DFT results

| Crystal | Space group | Functional | CIELAB lightness | a* coordinate in CIELAB color space | CIELAB b* | C* (CIELAB color) |
|---|---|---|---|---|---|---|
| Hf2PtCu | P21/m | r2SCAN | 77 | 0.00 | 11 | 11 |